At the r²SCAN level, BiPd3 (P4/mmm, tetragonal) shows an average volume per atom of 17.3 Å3/atom. According to r²SCAN, Ga3Au (P4/nmm, tetragonal) has a density of 8.81 g/cm³, an energy above the convex hull of competing phases of 62 meV/atom, an atomization energy per atom of 3.09 eV atom⁻¹ and a total DOS at the Fermi energy of 0.30 per eV per atom. At the PBEsol+DMFT at 600 K with a fixed double counting, paramagnetic level, SnNi9 (Cmmm, orthorhombic) (double counting: fixed, kelvin: 600) shows a gap in the paramagnetic DMFT spectral function of 0.0 eV, a DMFT mass enhancement 1/Z of 2.1, a DMFT electronic specific heat coefficient per formula unit of 122.9 mJ/(mol K²), a largest dynamically screened local magnetic moment along a single axis in the paramagnetic phase (DMFT) of 0.3 μ_B and a largest unscreened (instantaneous) local moment along one axis within DMFT of 1.04 μ_B. According to r²SCANh, Lu2LiRbO4 (R3m, rhombohedral) has a computed minimum direct band gap of 4.65 eV, a density of 7.34 g/cm³ and an energy above the convex hull of competing phases of 43 meV/atom. At the PBE0 level, Ba2SrHf2O7 (I4/mmm) shows a net magnetization of 0.00 μ_B/atom. At the HSEsol level, AuAgTl2Te4 (I-42m, tetragonal) shows a formation energy of -0.05 eV atom⁻¹. At the r²SCAN level, K2Ca3Ge8 (C2/m) shows a density of 1.94 g/cm³ and an atomization energy per atom of 3.19 eV atom⁻¹. According to PBE, Li7CuGa2 (Imma) has a formation energy of -0.16 eV atom⁻¹.